an isolated pair of neutral Ca and Zr atoms (lowest electronic state found, spin-unrestricted) was studied in scalar-relativistic r2SCAN, where its N↑ − N↓ at 0.6 Å separation equals 2, its N↑ − N↓ at 0.7 Å separation equals 0.00, its N↑ − N↓ at 0.8 Å separation equals 2, its N↑ − N↓ at 0.9 Å separation equals 2, its N↑ − N↓ at 1 Å separation equals 4 and its N↑ − N↓ at 1.1 Å separation equals 4.